First-principles data

- Ga1 Nb1 Te4 (#10): PBEsol (remark: doubtful: it includes the strain energy of another functional's geometry) formation energy per atom -0.20 eV atom⁻¹
- strontium chromate(VI) (#141): RPBE formation energy per atom -2.40 eV atom⁻¹; vs expt.: SrCrO4 (monoclinic, P21/c): formation enthalpy = -1435 kJ/mol
- In8 S3 Se5 (#156): PBE+D3(BJ) average volume per atom 27.8 Å^3/atom
- Be3 Cd1 O4 (#6), +3% biaxial strain in the (001) plane: PBEsol strain energy 13.31 meV per atom, average in-plane normal stress (+ tensile, − compressive) 7.477 GPa